DFT results

## gaseous SnH2Br2⁻, doublet, anion of: dibromodihydridotin
ωB97X-D3(BJ) results
Sn-H distance (center to ligand): 1.728 Å
Sn-Br distance (center to ligand): 2.703 Å
Br-Sn-Br angle: 160 degrees
Br-Sn-H angle: 96 degrees
H-Sn-H angle: 106 degrees

## gas-phase ligand-exchange reaction SnCl2 + Si2H6 → SnHCl + SiH3SiH2Cl
ωB97X-D3(BJ) results
Sn-H distance (new bond in the first product): 1.77 Å
Sn-H Mayer bond order (new bond in the first product): 0.96
Hirshfeld charge on the Sn in the first product: 0.39 e
Si-Cl distance (new bond in the second product): 2.06 Å
Si-Cl Mayer bond order (new bond in the second product): 1.11
Hirshfeld charge on the Si at the reaction site in the second product: 0.25 e

## gaseous SnH2I2⁻, doublet, anion of: dihydridodiiodotin
ωB97X-D3(BJ) results
Sn-H distance (center to ligand): 1.731 Å
Sn-I distance (center to ligand): 2.880 Å
H-Sn-H angle: 104 degrees
smallest H-Sn-I angle: 97 degrees
largest H-Sn-I angle: 98 degrees
I-Sn-I angle: 156 degrees

## gaseous SnH3(NH2)⁺, doublet, cation of: amidotrihydridotin
ωB97X-D3(BJ) results
Sn-H distance (center to ligand): 1.683 Å
Sn-N distance: 2.214 Å
smallest H-Sn-H angle: 118 degrees
largest H-Sn-H angle: 119 degrees
smallest H-Sn-N angle: 97 degrees
largest H-Sn-N angle: 99 degrees

## gaseous SnH2F2
PBE0-D3(BJ) results
Sn-H distance (centre to ligand): 1.694 Å
Sn-F distance (centre to ligand): 1.911 Å
intrinsic atomic orbital charge on the central Sn: 1.49 e
Bader charge on the central Sn: 2.04 e

## gaseous SnHBr2⁺, singlet, cation of: dibromohydridotin
ωB97X-D3(BJ) results
Sn-H distance: 1.677 Å
Sn-Br distance (center to ligand): 2.357 Å
Br-Sn-Br angle: 116 degrees
Br-Sn-H angle: 122 degrees

## gaseous SnH2F⁻, singlet, anion of: fluorodihydridotin
ωB97X-D3(BJ) results
Sn-H distance (center to ligand): 1.801 Å
Sn-F distance: 2.037 Å
smallest F-Sn-H angle: 94 degrees
largest F-Sn-H angle: 95 degrees
H-Sn-H angle: 92 degrees

## gaseous SnH(NH2)⁺, doublet, cation of: amidohydridotin
ωB97X-D3(BJ) results
Sn-H distance (center to ligand): 1.726 Å
Sn-N distance: 1.932 Å
H-Sn-N angle: 116 degrees

## gaseous SnH3Cl, name: chlorotrihydridotin
ωB97X-D3(BJ) results
Sn-H distance (center to ligand): 1.694 Å
Sn-Cl distance: 2.325 Å
Cl-Sn-H angle: 106 degrees
H-Sn-H angle: 113 degrees

## gaseous SnH3Ph, name: trihydrido(phenyl)tin
ωB97X-D3(BJ) results
Sn-H distance (center to ligand): 1.706 Å
Sn-C distance (center to ligand): 2.120 Å
smallest C-Sn-H angle: 108 degrees
largest C-Sn-H angle: 111 degrees
smallest H-Sn-H angle: 108 degrees
largest H-Sn-H angle: 110 degrees

## gaseous SnH2I, name: dihydridoiodotin
ωB97X-D3(BJ) results
Sn-H distance (center to ligand): 1.715 Å
Sn-I distance: 2.646 Å
H-Sn-H angle: 110 degrees
H-Sn-I angle: 107 degrees

## gaseous SnH3(vinyl)
PBE0-D3(BJ) results
Sn-H distance (centre to ligand): 1.710 Å
Sn-C distance (centre to ligand): 2.125 Å
intrinsic atomic orbital charge on the central Sn: 0.70 e
Bader charge on the central Sn: 1.45 e

## gaseous SnH(OMe)2⁺, singlet, cation of: hydridodimethoxotin
ωB97X-D3(BJ) results
Sn-H distance (center to ligand): 1.670 Å
Sn-O distance (center to ligand): 1.874 Å
smallest H-Sn-O angle: 122 degrees
largest H-Sn-O angle: 127 degrees
O-Sn-O angle: 111 degrees

## gaseous SnH3(CF3)
PBE0-D3(BJ) results
Sn-H distance (centre to ligand): 1.701 Å
Sn-C distance (centre to ligand): 2.206 Å
intrinsic atomic orbital charge on the central Sn: 0.67 e
Bader charge on the central Sn: 1.45 e

## gaseous SnHMe3, name: hydridotrimethyltin
ωB97X-D3(BJ) results
Sn-H distance (center to ligand): 1.716 Å
Sn-C distance (center to ligand): 2.135 Å
smallest C-Sn-C angle: 109 degrees
largest C-Sn-C angle: 110 degrees
smallest C-Sn-H angle: 109 degrees
largest C-Sn-H angle: 110 degrees

## gaseous SnH2(vinyl)⁺, singlet, cation of: dihydrido(vinyl)tin
ωB97X-D3(BJ) results
Sn-H distance (center to ligand): 1.681 Å
Sn-C distance (center to ligand): 2.052 Å
smallest C-Sn-H angle: 117 degrees
largest C-Sn-H angle: 124 degrees
H-Sn-H angle: 119 degrees

## gas-phase ligand-exchange reaction SnCl2 + BH3 → SnHCl + BH2Cl
ωB97X-D3(BJ) results
Sn-H distance (new bond in the first product): 1.77 Å
Sn-H Mayer bond order (new bond in the first product): 0.96
Hirshfeld charge on the Sn in the first product: 0.39 e

## gaseous SnH2Cl2⁻, doublet, anion of: dichlorodihydridotin
ωB97X-D3(BJ) results
Sn-H distance (center to ligand): 1.728 Å
Sn-Cl distance (center to ligand): 2.558 Å
Cl-Sn-Cl angle: 162 degrees
Cl-Sn-H angle: 95 degrees
H-Sn-H angle: 107 degrees

## gaseous SnH2(PMe3)⁺, doublet, cation of: dihydrido(trimethylphosphine)tin
ωB97X-D3(BJ) results
Sn-H distance (center to ligand): 1.703 Å
Sn-P distance: 2.520 Å
H-Sn-H angle: 115 degrees
H-Sn-P angle: 103 degrees

## gaseous SnH2(OMe2), name: (dimethyl ether)dihydridotin
ωB97X-D3(BJ) results
Sn-H distance (center to ligand): 1.775 Å
Sn-O distance: 2.359 Å
H-Sn-H angle: 92 degrees
smallest H-Sn-O angle: 84 degrees
largest H-Sn-O angle: 86 degrees

## gaseous SnH(NH2)2, name: diamidohydridotin
ωB97X-D3(BJ) results
Sn-H distance (center to ligand): 1.732 Å
shortest Sn-N distance (center to ligand): 2.032 Å
longest Sn-N distance (center to ligand): 2.038 Å
smallest H-Sn-N angle: 105 degrees
largest H-Sn-N angle: 108 degrees
N-Sn-N angle: 102 degrees

## gaseous SnH2(C2H4), name: (ethylene)dihydridotin
ωB97X-D3(BJ) results
Sn-H distance (center to ligand): 1.759 Å
shortest Sn-C distance (center to ligand): 2.612 Å
longest Sn-C distance (center to ligand): 2.765 Å
C2H4-Sn-H angle: 84 degrees
H-Sn-H angle: 94 degrees

## gaseous SnH2(tBu)⁻, singlet, anion of: (tert-butyl)dihydridotin
ωB97X-D3(BJ) results
Sn-H distance (center to ligand): 1.798 Å
Sn-C distance (center to ligand): 2.252 Å
C-Sn-H angle: 94 degrees
H-Sn-H angle: 93 degrees

## gaseous SnH3
PBE0-D3(BJ) results
Sn-H distance (centre to ligand): 1.716 Å
intrinsic atomic orbital charge on the central Sn: 0.38 e
Bader charge on the central Sn: 1.01 e

## gaseous SnH2(PH3)⁺, doublet, cation of: dihydrido(phosphine)tin
ωB97X-D3(BJ) results
Sn-H distance (center to ligand): 1.698 Å
Sn-P distance: 2.583 Å
H-Sn-H angle: 118 degrees
H-Sn-P angle: 100 degrees

## gaseous SnH3(SiMe3)
PBE0-D3(BJ) results
Sn-H distance (centre to ligand): 1.716 Å
Sn-Si distance (centre to ligand): 2.573 Å
intrinsic atomic orbital charge on the central Sn: 0.35 e
Bader charge on the central Sn: 0.98 e

## gaseous SnH2Et2⁺, doublet, cation of: diethyldihydridotin
ωB97X-D3(BJ) results
Sn-H distance (center to ligand): 1.692 Å
shortest Sn-C distance (center to ligand): 2.112 Å
longest Sn-C distance (center to ligand): 2.456 Å
C-Sn-C angle: 98 degrees
smallest C-Sn-H angle: 96 degrees
largest C-Sn-H angle: 121 degrees